Q: What does PBE give for Al$_{8}$Ni$_{4}$La (space group No. 139)?
A: The formation energy from the elements is -0.56 eV/atom.

Q: What does rev-vdW-DF2 give for ReMoTe$_{4}$ (space group No. 12) (uniaxial strain ε = -2.4% along [010]) (remark: doubtful)?
A: The E(ε) − E(0) is 3.669 meV per atom.